freestanding Hf₀.₅Zr₀.₅O₂ membrane with (001) faces and 6 cation layers, derived from the monoclinic P21/c polymorph, layer-ordered Hf/Zr, (2×1) surface cell, no adsorbates, 1 Mg on Hf sites with 1 O vacancy per 53 Å² cell, dopants in the first cation layer on the face with the lower pre-doping vacuum level; LDA on r2SCAN+rVV10 geometries (remark: not checked against measurements); E_sol, Mg from rock-salt MgO, monoclinic HfO₂ given off -0.322 eV per Mg; change with doping in E_vac(high) − E_vac(low), with high and low denoting the faces as ranked before doping 0.57 eV